TlAgHfMg (F4̄3m, no. 216) by GGA-PBE -> elastic constant C44 40.15 GPa, polycrystalline Poisson's ratio ν (Hill average) 0.326, longitudinal wave velocity of the polycrystalline aggregate 3.439 km/s, transverse sound velocity vt of the polycrystalline aggregate 1.747 km/s, Debye temperature from elastic wave velocities 211.3 K
3R-tungsten(IV) sulfide, biaxially strained by -1% in the (101̄0) plane by PBE+D3(BJ) -> wavenumber of the lowest-lying optical phonon at the Brillouin zone centre (negative if imaginary) 297.0 1/cm
PbHg₂S₂Se (I4̄m2, no. 119) by GGA-PBEsol (remark: without LO-TO splitting) -> top zone-centre optical mode 244 1/cm
ZnGeSi2N4 (I-4), at 3 GPa by GGA-PBEsol -> electronic density of states near the Fermi level (within about 0.2 eV) 0.091 states/eV per atom
Sn₂PF (Pmn2₁, no. 31) by rev-vdW-DF2 -> formation energy from the elements -0.8 eV per atom
Al₂Cu₂Se₃Te (C2, no. 5), uniaxial strain ε = +0.8% along [100] by GGA-PBE -> CBM effective mass 0.11 m_e
Y2GeSiO7 (Cm), -1.5% uniaxial strain along [001] by SevenNet-l3i5+D3(BJ) (machine-learned potential) -> E(ε) − E(0) 0.983 meV/atom, applied uniaxial stress (σ > 0 for tension) -1.528 GPa
GaBePt₂ (Fm3̄m, no. 225) by GGA-PBEsol -> atomic volume 13 Å^3/atom
AlCuAg₂ (I4̄m2, no. 119) by EAM (force field) (remark: without LO-TO splitting) -> top zone-centre optical mode 249 1/cm
Ta3NbC4 (Cmmm) by PET-OMat-S (machine-learned potential) -> GH 175.5 GPa, Hill-averaged Young's modulus 442.7 GPa
Ta5NbN6 (P-6), -1.2% uniaxial strain along [11-20] by GGA-PBEsol -> electronic density of states near the Fermi level (within about 0.4 eV) 0.107 states/eV per atom, E(ε) − E(0) 2.433 meV/atom, applied uniaxial stress (σ > 0 for tension) -5.471 GPa
Al₄P₃As (P4̄m2, no. 115) by r²SCAN (remark: without LO-TO splitting) -> top zone-centre optical mode 470 1/cm